DFT results

1. near-interface V_O, monoclinic HfO₂(001) on amorphous SiO₂, distance to interface 1 = 0.6 Å, in a-SiO₂, nearest neighbors 1 × Hf, 1 × Si: HISS (remark: one site in one model; the same calculation in HSE06 missed its lab check) transition level above valence band of monoclinic HfO2 (+2/0) 4.78 eV, transition level above valence band of monoclinic HfO2 (0/-1) 6.17 eV